First-principles data

We ran hybrid DFT (HSE06) on Ba2MgS2Br2 (No. 139) (+1.2% isotropic strain within the (001) plane) and found that its volume per atom is 29.8 Å^3/atom.

When TaCoSi (F-43m) is calculated with DFT-LDA, the volume per atom is 14.1 Å^3/atom.

We ran SCAN+rVV10 on ordered Mg0.5Hg0.5S (No. 15) and found that its volume per atom is 21.8 Å^3/atom.

When Cu2Ge3Se5 (R-3m) is calculated with DFT (r2SCAN), the volume per atom is 19.4 Å^3/atom.

We ran BEEF-vdW on Pb2CdSnS4 (No. 99) (+0.5% isotropic strain within the (001) plane) and found that its volume per atom is 26.2 Å^3/atom.

When Ca2HfO4 (I4/mmm) is calculated with DFT (PBEsol), the volume per atom is 14.0 Å^3/atom.

We ran r2SCAN+D3(BJ) on GeCl3F3Si (C2/m) and found that its volume per atom is 23.1 Å^3/atom.

When Co2WSi3 (P-4m2) (+1.6% biaxial strain in the (001) plane) is calculated with PET-OMat-S (machine-learned potential), the volume per atom is 13.9 Å^3/atom.